LDA gives neutral antisite aluminum on the copper sublattice in TiCuAl in P-6m2 (vs. pure elements, 36 atoms/cell) (remark: doubtful: it includes the strain energy of another functional's geometry) a formation energy of -0.60 eV. BEEF-vdW predicts that a neutral P-on-Ga antisite (site 3 of 8) in Ga8P5As3 in P3m1 (48-atom cell, from the pure elements) (remark: doubtful: it includes the strain energy of another functional's geometry) has a formation energy of 2.54 eV. PBEsol predicts that a neutral magnesium monovacancy (next to 6 Mg, 4 Sc and 2 Zr) in Mg3ScZr2 in C2/m (vs. pure elements, 36 atoms/cell) has a formation energy of 1.62 eV. r²SCAN predicts that a neutral antimony self-interstitial in Pd7InSb2As2 in C2/m (vs. pure elements, 48 atoms/cell) has a formation energy of 0.80 eV. PET-OMAD-S (machine-learned potential) predicts that neutral antisite selenium on the indium sublattice (next to 1 Se and 5 Te) in In4Ga3Te6Se in P-1 (vs. pure elements, 28 atoms/cell) has a formation energy of 0.82 eV. PBEsol predicts that a neutral La vacancy in LaHfNbN3 in P21/m (24-atom cell, from the pure elements) has a formation energy of 4.34 eV. PBEsol predicts that a neutral palladium monovacancy (site 3 of 3) in Sr2CaPd4Sb3 in P-4m2 (vs. pure elements, 30 atoms/cell) has a formation energy of 0.84 eV. LDA predicts that a neutral fluorine monovacancy (site 1 of 6) in a sheet of ZnBi2F12 (vs. pure elements, 30 atoms/cell) (remark: doubtful: it includes the strain energy of another functional's geometry) has a formation energy of 1.84 eV. r²SCAN gives a neutral iridium monovacancy (site 2 of 3) in Ir3Rh in C2/m (supercell size: 32 atoms, chemical potential limit: Ir-rich) a formation energy of 1.69 eV. MACE-MPA-0 (machine-learned potential) predicts that a neutral Sn-on-Hf antisite (6-fold site) in Hf3SnN2 in P63/mmc (36-atom cell, from the pure elements) has a formation energy of 5.76 eV. mBEEF predicts that neutral antisite platinum on the tin sublattice (site 1 of 2) in Sn4PtSe10 in P-3m1 (vs. pure elements, 45 atoms/cell) (remark: doubtful: it includes the strain energy of another functional's geometry) has a formation energy of -0.71 eV. r²SCAN+rVV10 gives a neutral gallium self-interstitial in Ga3Al3P4Sb2 in Cm (vs. pure elements, 36 atoms/cell) (remark: doubtful: it includes the strain energy of another functional's geometry) a formation energy of 3.05 eV. r²SCAN+rVV10 predicts that a neutral magnesium self-interstitial in Mg2Pb5Se7 in P-1 (vs. pure elements, 28 atoms/cell) has a formation energy of 1.08 eV. HSE06 predicts that a neutral lanthanum monovacancy in La6TaO12 in R-3 (vs. pure elements, 38 atoms/cell) (remark: doubtful: it includes the strain energy of another functional's geometry) has a formation energy of 16.11 eV. PET-MAD-S 1.6 (machine-learned potential) predicts that neutral antisite selenium on the sulfur sublattice (site 4 of 5) in CdZn5S5Se in Cm (vs. pure elements, 36 atoms/cell) has a formation energy of 0.25 eV. rMS-RPBEl gives a neutral Ag-on-Au antisite (site 2 of 2) in Mg2Sc2Au2AgZn in P-4m2 (32-atom cell, from the pure elements) (remark: doubtful: it includes the strain energy of another functional's geometry) a formation energy of 1.08 eV. PET-OMat-S (machine-learned potential) predicts that a neutral phosphorus monovacancy (5-fold site) in Sr2Cu4GeP3 in P-4m2 (vs. pure elements, 40 atoms/cell) has a formation energy of 2.32 eV. r²SCAN gives neutral antisite iron on the palladium sublattice in NbFe4Pd in F-43m (vs. pure elements, 24 atoms/cell) a formation energy of 0.47 eV. optPBE-vdW predicts that neutral interstitial helium in Fr2Se3 in Cc (supercell size: 30 atoms, chemical potential limit: Se-rich) (remark: doubtful: it includes the strain energy of another functional's geometry) has a formation energy of 0.26 eV. PET-OMat-S (machine-learned potential) predicts that a neutral gallium monovacancy (site 2 of 5) in Ga5NPAs3 in Cm (vs. pure elements, 30 atoms/cell) has a formation energy of 3.21 eV. r²SCAN+rVV10 predicts that a neutral tellurium monovacancy (site 1 of 3) in W2Mo2S5Te3 in P3m1 (vs. pure elements, 48 atoms/cell) has a formation energy of 1.89 eV. PBEsol predicts that neutral antisite tin on the gold sublattice in SrAu4Sn in F-43m (vs. pure elements, 24 atoms/cell) (remark: doubtful) has a formation energy of 0.06 eV. r²SCAN+SOC predicts that a neutral Rh vacancy (9-fold site) in Y3Rh4In7 in P-1 (28-atom cell, from the pure elements) (remark: doubtful: it includes the strain energy of another functional's geometry) has a formation energy of 0.95 eV. rVV10 gives a neutral germanium monovacancy (site 3 of 4) in Ge4Bi3InTe10 in Pm (vs. pure elements, 36 atoms/cell) a formation energy of 1.21 eV. r²SCAN+SOC gives a neutral Ti vacancy in TiRh2Pd in P4/mmm (32-atom cell, from the pure elements) a formation energy of 4.43 eV. LDA gives a neutral titanium monovacancy (next to 8 Al and 4 Ti) in Ti3AgAl4 in P2/m (vs. pure elements, 32 atoms/cell) (remark: doubtful: it includes the strain energy of another functional's geometry) a formation energy of 2.02 eV. rSCAN predicts that neutral interstitial copper in InGa6AlN8 in F-43m (vs. pure elements, 32 atoms/cell) (remark: doubtful: it includes the strain energy of another functional's geometry) has a formation energy of 5.15 eV. WC gives a neutral aluminum monovacancy (site 2 of 3) in InAl5P6 in C222 (vs. pure elements, 24 atoms/cell) (remark: doubtful: it includes the strain energy of another functional's geometry) a formation energy of 4.06 eV. LDA predicts that neutral antisite phosphorus on the tellurium sublattice in UPTe in I4/mmm (vs. pure elements, 30 atoms/cell) (remark: doubtful: it includes the strain energy of another functional's geometry) has a formation energy of 0.21 eV. HSE06 predicts that a neutral copper monovacancy (10-fold site) in SrCu12 in C2/m (supercell size: 26 atoms, chemical potential limit: Cu-rich) (remark: doubtful: it includes the strain energy of another functional's geometry) has a formation energy of 0.87 eV. MACE-MPA-0 (machine-learned potential) predicts that a neutral Ga vacancy (site 3 of 3) in In4Ga3As7 in P1 (28-atom cell, from the pure elements) has a formation energy of 1.99 eV. PET-OMAD-S (machine-learned potential) gives a neutral tellurium monovacancy in Mg2SeTe in R3m (vs. pure elements, 52 atoms/cell) a formation energy of 2.88 eV.